Simulation summary

Zn(OH)2 (zinc hydroxide) [P212121] | r²SCAN | formation energy -1.28 eV per atom [experiment: formation enthalpy = -642 kJ/mol (298 K)]